CaPtPb (P4/nmm) / r2SCAN / formation energy -0.6 eV per atom
Cs2PtIrO6 (P-3m1) / r2SCAN / volume 19 Å³ per atom
AgAlSiTe4 (I-4) / r2SCAN / density 5.13 g/cm³ / energy above competing phases -1 meV/atom / cohesive energy 3.18 eV/atom
KMnHO (I212121) / r2SCAN+rVV10 / largest altermagnetic splitting 0.31 eV / mean altermagnetic splitting 0.060 eV / lead of the best altermagnetic order over the best other 23.0 meV per magnetic atom
LiCuS (P4/nmm) / HSE06 / calculated band gap 2.5 eV; vs experimental value: LiCuS (phase not stated): optical gap = 2.5 eV (assuming forbidden direct transition, sputtered film, optical transmission and reflection)
RbFeF4 (P4/mbm), transition: Néel / PBE+U linear response, mean field / mean-field Néel temperature by linear response 382 K
Sr2PuRuO6 (I4/m) / r2SCAN / volume 14 Å³ per atom
BaMn5Sb4 (I-4m2) / r2SCAN+rVV10 / magnetic moment 0.5 μB per atom
rock-salt BaS / r2SCAN+rVV10 / formation energy -2.4 eV per atom; vs experimental value: formation enthalpy = -464 kJ/mol, or -2.4 eV/atom (298 K)
PbF3 (R-3) / PBE / calculated band gap 2.0 eV
ZrNi3 (P6_3/mmc) / PBE / volume 13 Å³ per atom
Lu6VSb2 (P-6) / r2SCAN / density 9.55 g/cm³ / energy above competing phases 89 meV/atom / cohesive energy 4.44 eV/atom / states at Fermi level 0.60 per eV per atom
CsAlTe2 (C2/c) / HSE06 / calculated band gap 2.8 eV
Rh2CuGa (Fm-3m) / r2SCAN / density 10.77 g/cm³ / cohesive energy 4.81 eV/atom / states at Fermi level 0.80 per eV per atom
CaRu2B2 (P2/m) / r2SCAN / volume 13 Å³ per atom
Na2CuBe3P3 (Cm) / r2SCAN+rVV10 / magnetic moment 0.0 μB per atom
Li7Pb2 (P-3m1) / PBE / density 4.57 g/cm³ / energy above competing phases -10 meV/atom / cohesive energy 2.23 eV/atom / states at Fermi level 0.232 per eV per atom; vs experimental value: Li7Pb2 (P321): density = 4.6 g/cm³
Mn9Be5Si13 (I4mm) / PBEsol+DMFT at 600 K with a fixed double counting, paramagnetic / paramagnet's gap by DMFT 0.0 eV / mass enhancement by DMFT 1.3 / electronic heat capacity coefficient γ by DMFT, per formula unit 26.0 mJ/(mol K²) / largest instantaneous local moment along one axis by DMFT 1.74 μB / paramagnet's largest lasting local moment along one axis by DMFT 0.2 μB
Na2CN2 (C2/m) / HSE06 / volume 13 Å³ per atom
EuMgPtSn (F-43m) / PBE / calculated band gap 0.0 eV
NaCuSc2S4 (R3m) / r2SCAN / volume 19 Å³ per atom
MgF2·5H2O (Pbcn) / r2SCAN+D3 / formation energy -1.5 eV per atom
Li2Si2O5 (Ccc2) / r2SCAN / bulk modulus 82 GPa
Ca4VO5 (R-3m) / r2SCAN+U+rVV10 / volume 13 Å³ per atom